Calculations on Sn₄GeSi₇ (space group Pm) with PET-OMAD-S (machine-learned potential) yield an average volume per atom of 24.5 A^3/atom.